Computed values

r²SCAN on r²SCAN+rVV10 geometries run on SiO2 (amorphous, 4.1 surface OH per nm²), C atom (in a molecule with no bond to the surface; bonded to O and Co; one of 2 alike) of intact adsorbed CoCp(CO)2, adsorption density 0.69 nm⁻² (remark: one small patch, and a learned potential made the glass; the surface is metastable, as it has a lower form) finished: net Bader charge of the carbon atom in the ground state = 0.95 e, final-state partial charge on C from Bader analysis, including the charge of the core hole = 0.39 e, change in adsorbate Bader electron population from the ground state to the core-hole state (overestimates electron transfer) = 0.06, range of initial-state C 1s core-level shifts among like atoms (max − min) = 0.19 eV
r²SCAN on r²SCAN+rVV10 geometries run on clean m-HfO2(-111), C atom (bonded to 2 H, C and Ga; C-C 1.53 Å, C-Ga 2.00 Å) of intact adsorbed GaEt3, adsorption density 0.76 nm⁻² finished: net Bader charge of the carbon atom in the ground state = -0.27 e, final-state partial charge on C from Bader analysis, including the charge of the core hole = -1.12 e, change in adsorbate Bader electron population from the ground state to the core-hole state (overestimates electron transfer) = 0.13
r²SCAN on r²SCAN+rVV10 geometries run on Mo(110)-(2×1) with 0.5 ML of O in threefold hollow sites, C atom (in C6H6, which has no bond to the surface; bonded to H and 2 C; one of 6 alike) of reacted Mo(C6H6)2 (split into C6H6Mo (on Mo and O) and C6H6 (with no bond to the surface)), adsorption density 0.89 nm⁻² (remark: other products may be lower; a charge-transfer final state, so the main line may lie higher) finished: final-state partial charge on C from Bader analysis, including the charge of the core hole = -1.26 e, change in adsorbate Bader electron population from the ground state to the core-hole state (overestimates electron transfer) = 0.62
r²SCAN on r²SCAN+rVV10 geometries run on clean α-Al2O3(0001), C atom (bonded to 3 H and N; one of 4 alike) of intact adsorbed Hf(NEtMe)4, adsorption density 0.73 nm⁻² finished: net Bader charge of the carbon atom in the ground state = 0.28 e, final-state partial charge on C from Bader analysis, including the charge of the core hole = -0.78 e, change in adsorbate Bader electron population from the ground state to the core-hole state (overestimates electron transfer) = 0.12, range of initial-state C 1s core-level shifts among like atoms (max − min) = 0.21 eV